First-principles data

When Cl diffusion along the Σ5(210)[001] symmetric tilt GB in bcc Mo is calculated with DFT (r2SCAN) (remark: this method missed its lab check), the energy of substitutional Cl relative to the lowest-energy Cl configuration there is 0.00 eV and the energy of the Cl interstitial/interstitialcy relative to the lowest-energy Cl configuration there is 0.75 eV.
We ran DFT-PBEsol on Cl diffusion along the coincidence interface of Mo(110) with N-terminated wurtzite AlN(000-1) (matched at 6:5 surface cells, rotated by 19.5°, AlN strained by 1.4% and -0.6%) (remark: the same calculation in r2SCAN missed its lab check; an idealized interface) and found that its energy of substitutional Cl relative to the lowest-energy Cl configuration there is 0.00 eV and its energy difference between the substitutional Cl–vacancy pair on Mo sites and the most stable state of Cl there is 0.37 eV.
When Cl diffusion in bulk Ir is calculated with RPBE (remark: the same calculation in r2SCAN missed its lab check), the energy of substitutional Cl relative to the lowest-energy Cl configuration there is 0.10 eV and the energy difference between the substitutional Cl–vacancy pair on Ir sites and the most stable state of Cl there is 0.00 eV.
When diffusion of chlorine along the Σ3 (111)[1-10] symmetrical tilt grain boundary in face-centered cubic rhodium is calculated with DFT (r2SCAN) (remark: this method missed its lab check), the energy of substitutional Cl relative to the lowest-energy Cl configuration there is 0.00 eV, the energy difference between the substitutional Cl–vacancy pair on Rh sites and the most stable state of Cl there is 0.22 eV and the energy of the Cl interstitial/interstitialcy relative to the lowest-energy Cl configuration there is 2.39 eV.